Computed values

[LAK ΔSCF on r2SCAN geometries] amorphous indium-zinc oxide (1:3 In:Zn), O atom (of a hydroxyl; neighbours Zn at 1.97 Å (which has 5 O), Zn at 2.00 Å (4 O), Zn at 2.02 Å (4 O); H at 1.000 Å; 1.0 Å from the defect) at interstitial H (charge -1; as a hydroxyl; nearest metals Zn at 2.2 Å, Zn at 2.4 Å, Zn at 2.5 Å, Zn at 2.5 Å and Zn at 2.6 Å) (remark: a learned potential made the glass; it may ionize in a larger cell; metals trap two of the electrons, and in HSE06 such forms are almost never as stable as charge +1; without the cell's charged background, about 0.2 eV higher per unit of positive charge): O 1s chemical shift in binding energy, referenced to the average of all O sites in the defect-free film = 1.15 eV
[HSE06 ΔSCF] HfO2/SiO2 on (001) Si0.5Ge0.5 coherently strained to silicon, O atom (bonded to 1 Si at 1.66 Å and 1 P at 1.66 Å with an angle of 151°; bonded to the added P; 0.1 Å into the Si0.5Ge0.5 from the Si0.5Ge0.5/SiO2 interface at the channel's upper face) at a Si dangling bond (backed by one Ge, one O and one Si) with P in place of the Si (charge 0; 0.5 Å into the Si0.5Ge0.5 from the Si0.5Ge0.5/SiO2 interface at the channel's upper face) in a stack (remark: atoms' shifts narrowly missed their lab check; one small model of the interface; the alloy is an ordered stand-in): change in the same atom's O 1s binding energy on introducing the defect = 0.09 eV
[r2SCAN ΔSCF] amorphous gallium-zinc oxide (2:1 Ga:Zn), O atom (neighbours Ga at 1.85 Å (which has 4 O), Zn at 1.87 Å (3 O), Zn at 1.96 Å (4 O); 2.86 Å from the defect) at an O vacancy holding one H (charge +1; as H on metal; the missing O was bonded to 2 Ga and 1 Zn; nearest metals Ga at 2.1 Å, Zn at 2.4 Å, Ga at 2.5 Å, Ga at 2.6 Å and Zn at 3.2 Å) (remark: not checked against measurements; a learned potential made the glass; without the cell's charged background, about 0.2 eV higher per unit of positive charge): O 1s chemical shift in binding energy, referenced to the average of all O sites in the defect-free film = 0.05 eV
[PBEsol ΔSCF on HSE06 geometries] SiO2 on GaN(1-100), O atom (bonded to 2 Si at 1.66 to 1.85 Å and 1 Ga at 1.93 Å; 4.0 Å from the defect's centre; 0.5 Å into the amorphous SiO2 from the interface) at an O vacancy (charge +2; 1.4 Å into the amorphous SiO2 from the interface) in a stack (remark: atoms' shifts narrowly missed their lab check; one small model of the interface; not converged with the cell's size): change in the same atom's O 1s binding energy on introducing the defect = 2.67 eV, ΔE_B^initial(O 1s) vs. the same atom without the defect = 2.87 eV
[r2SCAN ΔSCF on HSE06 geometries] Al2O3 layer on the (001) surface of germanium, O atom (bonded to 2 Al at 1.88 to 1.93 Å and 1 Ge at 1.89 Å; 3.4 Å from the defect's centre; 1.2 Å into the amorphous Al2O3 from the interface) at a Ge dangling bond (backed by three Ge) with N in place of the Ge (charge 0; 1.1 Å into the Ge from the interface) in a stack (remark: atoms' shifts narrowly missed their lab check; one small model of the interface): O 1s core-level shift with respect to the mean binding energy in the interior of a-Al2O3 without the defect = -0.50 eV
[HSE06 ΔSCF on r2SCAN geometries] a-In–Ga–Zn–O with cation ratio In:Ga:Zn = 1:1:2, O atom (neighbours Ga at 1.83 Å (which has 4 O), Zn at 1.91 Å (4 O), In at 2.31 Å (6 O); 2.6 Å from the defect) at interstitial H (charge -1; as H on metal; nearest metals Zn at 1.6 Å, Zn at 1.9 Å, Ga at 2.5 Å, Zn at 2.6 Å and Ga at 3.0 Å) (remark: not checked against measurements; a learned potential made the glass; usually not the lowest form at this charge; without the cell's charged background, about 0.2 eV higher per unit of positive charge): O 1s chemical shift in binding energy, referenced to the average of all O sites in the defect-free film = -0.82 eV
[r2SCAN ΔSCF on r2SCAN+rVV10 geometries] a-InGaZnO4 with OH coverage of 6.9 nm⁻², O atom (in F4HMoO; bonded to H and Mo, and to Ga of the surface) of the adsorbed product of the step O-MoF5* + H2O → O-MoF4(OH)* + HF (earlier: MoF6 binds at O-H and loses F as HF), coverage 0.86 × 10¹⁴ cm⁻² (remark: not checked against measurements; one small patch, and a learned potential made the glass; the surface is metastable, as it has a lower form; the product may have lower forms): O 1s BE shift from O with 2 bonded H neighbors in H2O vapor = -2.50 eV, initial-state contribution to the O 1s core-level shift relative to O bonded to 2 H in gas-phase H2O = 0.81 eV, final-state component ΔE_final of the O 1s shift from O bonded to 2 H in H2O gas = -3.31 eV
[r2SCAN ΔSCF on r2SCAN+rVV10 geometries] bare W(110) slab, O atom (bonded to C, and to 2 W of the surface) of intact adsorbed butanal, coverage 0.88 × 10¹⁴ cm⁻² (remark: not checked against measurements): core-level O 1s binding-energy shift (relative to O bonded to C in gaseous butanal, after adding the adsorbate-free surface's work function) = -1.84 eV, initial-state part of the O 1s shift (relative to O bonded to C in gaseous butanal, after adding the adsorbate-free surface's work function) = 2.11 eV, final-state (screening) part of the O 1s shift (relative to O bonded to C in gaseous butanal, after adding the adsorbate-free surface's work function) = -3.95 eV
[PBEsol ΔSCF on r2SCAN+rVV10 geometries] (001) facet of monoclinic-phase HfO2, fluorinated to 7.6 bridging F per nm², O atom (in C6H15O3Si; bonded to C and Si; one of 2 alike) of reacted Si(OEt)4 (split into C6H15O3Si (on Hf and O) and C2H5O (on Hf)), coverage 0.95 × 10¹⁴ cm⁻² (remark: not checked against measurements; one of several forms of this termination; the surface is metastable, as it has a lower form; other products may be lower): ΔBE(O 1s) vs. O bonded to C and Si in TEOS(g) = 0.33 eV
[LAK ΔSCF on r2SCAN geometries] amorphous gallium-zinc oxide (5:1 Ga:Zn), O atom (of a hydroxyl; neighbours Ga at 2.02 Å (which has 5 O), Ga at 2.04 Å (5 O); H at 0.967 Å; 0.97 Å from the defect) at interstitial H (charge -1; as a hydroxyl; nearest metals Ga at 2.4 Å, Ga at 2.5 Å, Ga at 2.9 Å, Ga at 3.0 Å and Ga at 3.2 Å) (remark: a learned potential made the glass; metals trap two of the electrons; includes a lasting rearrangement of the glass; without the cell's charged background, about 0.2 eV higher per unit of positive charge): O 1s chemical shift in binding energy, referenced to the average of all O sites in the defect-free film = 0.55 eV
[r2SCAN ΔSCF] amorphous indium-gallium oxide (1:2 In:Ga), O atom (of a hydroxyl; neighbours Ga at 1.86 Å (which has 4 O), Ga at 1.90 Å (4 O); H at 0.999 Å; 1.0 Å from the defect) at interstitial H (charge -1; as a hydroxyl; nearest metals Ga at 2.4 Å, Ga at 2.5 Å, Ga at 2.5 Å, In at 2.9 Å and Ga at 3.2 Å) (remark: a learned potential made the glass; metals trap two of the electrons, and in HSE06 such forms are almost never as stable as charge +1; without the cell's charged background, about 0.2 eV higher per unit of positive charge): O 1s chemical shift in binding energy, referenced to the average of all O sites in the defect-free film = 0.75 eV
[PBEsol ΔSCF on r2SCAN geometries] (001)-oriented monoclinic HfO2 between (001)-oriented Ti3AlC electrodes, O atom (bonded to 2 Hf at 2.02 to 2.05 Å and 1 Y at 2.27 Å; bonded to the added Y; 4.8 Å into the monoclinic HfO2(001) from the electrode's outer plane) at Y on Hf's site (2.9 Å into the monoclinic HfO2(001) from the electrode's outer plane) in a stack (remark: atoms' shifts narrowly missed their lab check; one small model of the interface; the stack's own moments are left out): change in the same atom's O 1s binding energy on introducing the defect = -0.26 eV, ΔE_B^initial(O 1s) vs. the same atom without the defect = -0.33 eV, final-state contribution to the O 1s core-level shift relative to the same atom without the defect = 0.07 eV
[HSE06 ΔSCF on r2SCAN+rVV10 geometries] (0001)-oriented hexagonal La2O3 with a hydroxylated surface carrying 10.0 OH sites per nm², O atom (in C7H12NOZr; bonded to H and Zr; accepting 2 H bonds from O) of the adsorbed product of the step O-Zr(C5H5)(NMe2)2* + H2O → O-Zr(C5H5)(NMe2)(OH)* + HNMe2 (earlier: ZrCp(NMe2)3 binds at O-H and loses NMe2 as HNMe2), coverage 0.83 × 10¹⁴ cm⁻² (remark: its lab check passed, but had no case like this; one of several forms of this termination; the surface is metastable, as it has a lower form; the substrate's O line converged slowly; the product may have lower forms; a little less sure, as it converged slowly): O 1s core-level shift with respect to the substrate line = 2.49 eV
[r2SCAN ΔSCF] a-In–Ga–Zn–O with cation ratio In:Ga:Zn = 1:1:4, O atom (neighbours Ga at 1.87 Å (which has 5 O), Zn at 2.02 Å (4 O), Ga at 2.10 Å (5 O), In at 2.25 Å (5 O)), sample 6, generated by quenching, no defect introduced (remark: not checked against measurements; a learned potential made the glass): O 1s chemical shift in binding energy, referenced to the average of all O sites in the defect-free film = -0.14 eV
[HSE06 ΔSCF on r2SCAN geometries] amorphous In-Ga-Zn oxide (In:Ga:Zn = 3:2:1), O atom (neighbours Ga at 1.93 Å (which has 4 O), In at 2.04 Å (4 O), In at 2.20 Å (5 O), In at 2.50 Å (5 O); 2.03 Å from the defect) at an O vacancy (charge +2; the missing O was bonded to 1 In, 1 Ga and 1 Zn; nearest metals Ga at 2.1 Å, Zn at 2.1 Å, In at 2.2 Å, Ga at 3.1 Å and Ga at 3.3 Å) (remark: not checked against measurements; a learned potential made the glass; without the cell's charged background, about 0.2 eV higher per unit of positive charge): O 1s chemical shift in binding energy, referenced to the average of all O sites in the defect-free film = 1.08 eV
[HSE06 ΔSCF on r2SCAN geometries] amorphous In-Ga-Zn oxide (In:Ga:Zn = 2:3:1), O atom (of a hydroxyl; neighbours Zn at 2.05 Å (which has 4 O), In at 2.16 Å (4 O); H at 0.968 Å; 0.97 Å from the defect) at interstitial H (charge -1; as a hydroxyl; nearest metals Zn at 2.4 Å, Zn at 2.5 Å, In at 2.6 Å, Ga at 2.9 Å and Ga at 3.3 Å) (remark: a learned potential made the glass; metals trap two of the electrons, and in HSE06 such forms are almost never as stable as charge +1; includes a lasting rearrangement of the glass; without the cell's charged background, about 0.2 eV higher per unit of positive charge): O 1s chemical shift in binding energy, referenced to the average of all O sites in the defect-free film = 0.48 eV
[PBEsol ΔSCF on r2SCAN+rVV10 geometries] surface-hydroxylated m-ZrO2(-111) (4.5 OH_br/nm²), O atom (bonded to H and O; donating an H bond to O) of intact adsorbed H2O2, coverage 0.75 × 10¹⁴ cm⁻² (remark: not checked against measurements; at best metastable, as a reacted form is lower; a bond of the surface opens; less sure, as electrons probably drifted into a level that the hole pulls down): shift in oxygen 1s binding energy from that of oxygen bonded to hydrogen and oxygen in H2O2 vapor = -3.23 eV
[HSE06 ΔSCF on r2SCAN geometries] Ga2O3 in the amorphous phase, O atom (of a hydroxyl; neighbours Ga at 1.87 Å (which has 4 O), Ga at 1.98 Å (5 O); H at 0.967 Å; 0.97 Å from the defect) at interstitial H (charge +1; as a hydroxyl; nearest metals Ga at 2.4 Å, Ga at 2.4 Å, Ga at 2.8 Å, Ga at 3.0 Å and Ga at 3.3 Å) (remark: a learned potential made the glass; without the cell's charged background, about 0.2 eV higher per unit of positive charge): O 1s chemical shift in binding energy, referenced to the average of all O sites in the defect-free film = 1.76 eV
[PBEsol ΔSCF on r2SCAN geometries] α-quartz germania, F–vacancy complex (F_O–V_O), charge -1, atom: O with 2 Ge at 1.73 to 1.82 Å, 2.8 Å from the defect (remark: such values missed their lab check): O 1s XPS chemical shift relative to the defect-free host = -1.23 eV
[PBEsol ΔSCF on HSE06 geometries] film of HfO2 on SiO2-covered Si(001), O atom (bonded to 1 Si at 1.60 Å and 1 Hf at 1.97 Å with an angle of 128°; 2.3 Å from the defect's centre; at the SiO2/HfO2 interface nearest the channel's upper face) at an O vacancy (charge 0; 0.1 Å into the amorphous SiO2 from the SiO2/HfO2 interface nearest the channel's upper face) in a stack (remark: atoms' shifts narrowly missed their lab check; one small model of the interface; a final state kept from drawing electrons into an empty level): change in the same atom's O 1s binding energy on introducing the defect = -0.28 eV, ΔE_B^initial(O 1s) vs. the same atom without the defect = 0.00 eV, final-state contribution to the O 1s core-level shift relative to the same atom without the defect = -0.28 eV
[LAK ΔSCF on r2SCAN geometries] amorphous indium-zinc oxide (1:5 In:Zn), O atom (neighbours Zn at 1.92 Å (which has 4 O), Zn at 2.01 Å (4 O), Zn at 2.07 Å (4 O), Zn at 2.12 Å (5 O)), sample 6, generated by quenching, no defect introduced (remark: not checked against measurements; a learned potential made the glass): O 1s chemical shift in binding energy, referenced to the average of all O sites in the defect-free film = -0.07 eV
[HSE06 ΔSCF] HfO2 on indium-terminated (001) InP, O atom (bonded to 1 H at 0.97 Å, 2 In at 2.30 to 2.32 Å and 1 Hf at 2.50 Å; bonded to the added H; 0.3 Å into the amorphous HfO2 from the interface) at interstitial H (charge +1; at the interface) in a stack (remark: atoms' shifts narrowly missed their lab check; one small model of the interface): O 1s core-level shift with respect to the mean binding energy in the interior of a-HfO2 without the defect = 1.66 eV
[LAK ΔSCF on r2SCAN geometries] amorphous In-Zn oxide (In:Zn = 5:1), O atom (of those within 4 Å) whose 1s level changes most at an O vacancy holding one H (charge -1; with two electrons trapped on metals) (remark: not checked against measurements; a learned potential made the glass; without the cell's charged background, about 0.2 eV higher per unit of positive charge; most sites may ionize in a larger cell; some sites aren't minima in HSE06; most sites are probably less stable than at charge +1): average O 1s binding energy shift of 13 sites with respect to the O average in the defect-free film = -0.35 eV, shift in O 1s core-electron binding energy (ΔCEBE) from the O average of the film without defects, minimum of 13 sites = -0.95 eV, O 1s core-level binding energy shift relative to the O average in the defect-free film (maximum over 13 sites) = 0.12 eV, ΔE_B(O 1s) relative to the O average in the defect-free film (mean of the 4 sites coordinated to 3 In) = -0.49 eV, ΔE_B(O 1s) relative to the O average in the defect-free film (mean of the 7 sites coordinated to 4 In) = -0.19 eV
[HSE06 ΔSCF] SiO2 layer on the (001) surface of silicon, O atom (bonded to 2 Si at 1.63 to 1.65 Å with an angle of 135°; 3.3 Å from the defect's centre; 0.2 Å into the amorphous SiO2 from the interface) at a Si dangling bond (backed by three Si, a centre of the Pb family) (charge 0; spin moment 1 μB; 1.0 Å into the Si from the interface) in a stack (remark: atoms' shifts narrowly missed their lab check; one small model of the interface; the mean of any spin-split line): change in the same atom's O 1s binding energy on introducing the defect = -0.10 eV